DFT results

When monoclinic MgCd2ZnTe4 [No. 6] (P = 1.5 GPa) is calculated with GLLB-SC, the mean electron effective mass is 0.12 electron masses.
When MnN2O6 [Pa-3] is calculated with PBEsol (remark: doubtful), the mean electron effective mass is 2.10 electron masses.
When orthorhombic SnGeSi2O8 [No. 71] (ε_[100] = +2%, uniaxial) is calculated with r2SCAN, the mean electron effective mass is 0.32 electron masses.
When t-selenium (ε_[11-20] = -2.25%, uniaxial) is calculated with rVV10, the mean electron effective mass is 0.12 electron masses.
We ran r2SCAN on rhombohedral HfZr4O10 [No. 166] and found that its mean electron effective mass is 0.94 electron masses.
When tetragonal LuNaSSe [No. 109] (ε_[110] = +1%, uniaxial) is calculated with PBE, the mean electron effective mass is 0.38 electron masses.
When rhombohedral LaCuAsCl [No. 160] is calculated with revPBE, the mean electron effective mass is 1.32 electron masses.
When NaLiNb2O6 [R3] (-2% biaxial strain in the (11-20) plane) is calculated with PBEsol, the mean electron effective mass is 0.92 electron masses.